DFT results

beta-Si3N4, tantalum substitutional on silicon, net spin moment: 0 μB for charge +1, 1 μB for charge 0 / r²SCAN + one-dimensional multiphonon theory with HSE06 coupling (remark: other routes probably dominate; such values missed their lab check badly, and real capture can be far faster) / electron capture cross section by direct multiphonon emission at 300 K for the defect in charge state +1 8.8e-21 cm² / σp(T = 300 K) for direct multiphonon capture of a hole at a defect of charge 0 4.3e-23 cm²
monoclinic HfO2 (space group #14), sulfur substitutional on oxygen, O site type: 3 × Hf at mean 2.08 Å, spin polarization 0 μB at q = +2 and 1 μB at q = +1 / HSE06 + one-dimensional multiphonon theory (remark: it has rearranged away from the named sites; one charge is never the lowest (negative U); the host also self-traps holes; such values missed their lab check badly, and real capture can be far faster) / σp(T = 300 K) for direct multiphonon capture of a hole at a defect of charge +1 1e-17 cm² / σp(T = 150 K) for direct multiphonon capture of a hole at a defect of charge +1 1.5e-18 cm² / σp(T = 450 K) for direct multiphonon capture of a hole at a defect of charge +1 2.3e-17 cm² / hole capture coefficient Cp at 300 K by direct multiphonon capture, initial charge state +1 6.8e-11 cm³/s / Ea of the hole-capture cross-section σp(T) around 300 K (initial charge state q = +1) 0.06 eV
GaAs, missing arsenic atom, net spin moment: 1 μB for charge 0, 0 μB for charge -1 / HSE06 + one-dimensional multiphonon theory (remark: one charge is never the lowest (negative U); one vibration describes it poorly; from an extrapolated curve; other routes probably dominate; near or past the s-wave limit, so it only shows fast capture; such values missed their lab check badly, and real capture can be far faster) / σp(T = 300 K) for direct multiphonon capture of a hole at a defect of charge -1 1.4e-15 cm² / σp(T = 150 K) for direct multiphonon capture of a hole at a defect of charge -1 4e-16 cm² / σp(T = 450 K) for direct multiphonon capture of a hole at a defect of charge -1 3e-15 cm² / hole capture coefficient Cp at 300 K by direct multiphonon capture, initial charge state -1 2.1e-08 cm³/s / Ea of the hole-capture cross-section σp(T) around 300 K (initial charge state q = -1) 0.05 eV
4H-SiC (space group P63mc), Cr on Si's site, on the quasi-cubic site of Si, net spin 2 μB at charge 0 and 3 μB at charge -1 / HSE06 + one-dimensional multiphonon theory (remark: from an extrapolated curve; such values missed their lab check badly, and real capture can be far faster) / electron capture cross section by direct multiphonon emission at 300 K for the defect in charge state 0 6.7e-16 cm² / electron capture cross section by direct multiphonon emission at 150 K for the defect in charge state 0 8.5e-16 cm² / electron capture cross section by direct multiphonon emission at 450 K for the defect in charge state 0 6.5e-16 cm² / electron trapping coefficient at 300 K via direct multiphonon emission, trap charge state 0 prior to capture 1.3e-08 cm³/s / Ea of the electron capture cross section around 300 K, defect initially in charge state 0 0.00 eV